Simulation summary

[r2SCAN] monoclinic CsNa2Be6B5O15 (C2): high-frequency dielectric constant ε_∞ (r2SCAN) = 2.41
[r²SCAN+rVV10] 2H-tungsten diselenide: modulus of elasticity in shear = 38 GPa, elastic modulus = 92 GPa; vs lab value: WSe2 (P63/mmc): Young's modulus 258.6 GPa (monolayer)
[r2SCAN] triclinic Ti8Li5O16 (P1): theoretical density = 4.00 g/cm^3, energy relative to the most stable decomposition products = 10 meV atom⁻¹, cohesion energy = 6.16 eV per atom, DOS at the Fermi level = 0.11 per eV per atom
[r2SCAN] ZrMn2Fe3 (R3m): modulus of elasticity in shear = 80 GPa, elastic modulus = 197 GPa
[r2SCAN] rhombohedral Sn2CuPt3Hf3NaSb2 (R3m), (10-17) surface (remark: may be polar): surface energy = 1.54 J m-2
[r²SCANh] tetragonal EuLaSbTe (P4/mmm): formation enthalpy = -1.79 eV per atom
[r²SCAN+rVV10] rhombohedral Ge2TeSe (R3m): mean atomic volume = 25.0 A^3/atom
[r2SCAN] monoclinic Ba2SiSb4 (Cm): Λ_50 at 300 K (phonon BTE, r2SCAN) = 9.9 nm, proportion of heat-carrying phonon scattering due to four-phonon interactions in an r2SCAN BTE calculation at 300 K = 8.5 %
[r2SCAN] orthorhombic BeCr3SiB4 (Imm2), (0 0 1) surface: surface energy = 2.30 J m-2
[HSE06+D3] hexagonal vanadium disulfide (VS2) (P6_3/mmc): calculated E_gap = 0.59 eV
[optB86b-vdW] BaAu2 (P6/mmm): calculated E_gap = 0.00 eV
[r²SCAN+U] Ruddlesden–Popper V2Sr3O7 (I4/mmm): calculated E_gap = 0.50 eV
[HSE06] tetragonal ZnAg2SiTe4 (I-42m): calculated E_gap = 0.96 eV
[BEEF-vdW] monoclinic InHg2Ag2AsSe6 (Cm): mean atomic volume = 29.6 A^3/atom
[r2SCAN] La3SiO (Pnma) (remark: the magnetic order is undecided): site magnetic moment (max.) = 0.10 μ_B, magnetic polarization J = 0.08 T, Fermi-level spin polarization magnitude = 6 %
[r²SCAN, an upper bound] orthorhombic RbGeSbO5 (Pna2_1): polar well depth = 4.1 meV atom⁻¹, barrier height ΔE for switching the polarization from +P to −P = 4.1 meV atom⁻¹
[Boltzmann transport in two models of scattering (r²SCAN's bands fitted to HSE06's, with spin-orbit coupling)] trigonal Sn2NaCsSb2 (P3m1), temperature: 600, bands: hse06, doping: 19: two-signed S(600 K) = 0.0 μV/K
[r2SCAN] rhombohedral CuPd2Li3H9 (R-3m): modulus of elasticity in shear = 18 GPa, elastic modulus = 49 GPa
[HSE06] trigonal ZnCuScP2 (P3m1): calculated E_gap = 0.48 eV
[r2SCAN] rhombohedral CoAlB2O6 (R-3): theoretical density = 4.29 g/cm^3, energy relative to the most stable decomposition products = 33 meV atom⁻¹, cohesion energy = 6.19 eV per atom
[a fit to the RPA's screening (on r²SCAN's bands)] trigonal WMg2BaN4 (P3_121): screening parameter = 1.33 Å⁻¹
[r²SCAN+rVV10] triclinic Sn2In6Cd2AsP9 (P1): B_0 = 68 GPa
[HSE06] orthorhombic ZnGeN2 (Pna21), temperature: 300: phonon thermal conductivity in the direction of highest conductivity at 300 K from HSE06 Boltzmann transport calculations = 67.44 W/(m·K), isotopically pure mean κ_L at 300 K (HSE06, BTE) = 68.96 W/(m·K), relative contribution of four-phonon processes to the scattering of heat-carrying modes at 300 K, from the Boltzmann transport equation with HSE06 = 3.5 %, Λ at κ_cum/κ_L = 0.5 (HSE06 phonon BTE, 300 K) = 463.4 nm, phonon thermal conductivity along a at 300 K from the BTE with HSE06 force constants = 60.47 W/(m·K), lattice thermal conductivity along the b axis at 300 K from the Boltzmann transport equation with HSE06 = 64.10 W/(m·K)
[r²SCAN+rVV10] orthorhombic PbCdK2 (Cmcm): magnetization M = 0.00 μ_B/atom